We ran r2SCAN meta-GGA on Y4Pd3Ga (space group Pmm2) and found that its unscreened Drude plasma frequency ħω_p is 3.24 eV, its minimum unscreened plasma energy over polarizations is 2.03 eV, its lowest volume plasmon energy Ep is 12.18 eV, its Q_LSP (−ε′/ε″) at 633 nm is 0.28, its solar absorptance of an opaque sample is 41 % and its VLT (10 nm film) is 33 %.

We ran r2SCAN meta-GGA on CuV2Se2S2 (space group No. 216) and found that its Curie transition temperature is 425 K, its magnetic transition temperature (MFA) is 640 K, its Curie-Weiss temperature θCW is 640 K and its bandwidth of the spin-wave dispersion is 290 meV.